Calculated properties

Zn, (0001)-cut slab, thickness ≈ 7 Å | PBEsol+SOC | theoretical band gap: 0.0 eV
Ga<sub>2</sub>In<sub>5</sub>AlN<sub>6</sub>As<sub>2</sub> (Imm2, orthorhombic) | r2SCAN+rVV10 (remark: doubtful: it includes the strain energy of another functional's geometry) | mixing enthalpy with respect to Amm2 In<sub>3</sub>GaN<sub>3</sub>As and Amm2 Al<sub>3</sub>GaN<sub>3</sub>As: 42.17 meV per atom
GaIn<sub>5</sub>As<sub>5</sub>Sb (P3m1, trigonal), neutral gallium-on-indium antisite (site 5 of 5), calculated in a cell of 48 atoms | HSE06+D3(BJ)-ATM | theoretical HOMO-LUMO gap: 0.000 eV
ScSbSTe<sub>2</sub> (R3m, rhombohedral) | PBE+D3(BJ) | total DOS at the Fermi energy: 0.007 states/eV per atom